Computed values

Lu<sub>3</sub>O<sub>6</sub>Rh in #148, calcium incorporated on the lutetium sublattice by r2SCAN+rVV10, against HSE06's band edges => acceptor charge transition level referenced to the VBM 0.93 eV, min(E<sub>T</sub> − E<sub>V</sub>, E<sub>C</sub> − E<sub>T</sub>) for the deepest defect level 0.93 eV